surface reaction Ru(acac)2(CO)2* -> Ru(CH3C(O)CHC(CH2)O)(acac)(CO)2* + H* on the (10-15) surface of Ru precovered with 4.1 CH3 per nm², 1.69 nm² cell, acac: acetylacetonate
functional: optB88-vdW//rev-vdW-DF2
remark: the same calculation in rev-vdW-DF2 missed its lab check on clean surfaces' barriers; any barrier to entering the layer is left out
transition-state energy relative to the gas-phase reactant: -1.86 eV